Calculated properties

Task: estimate the r²SCAN+rVV10 result for Mg3Zn2Te5 (space group I-4m2).
Answer: energy of formation -0.81 eV/atom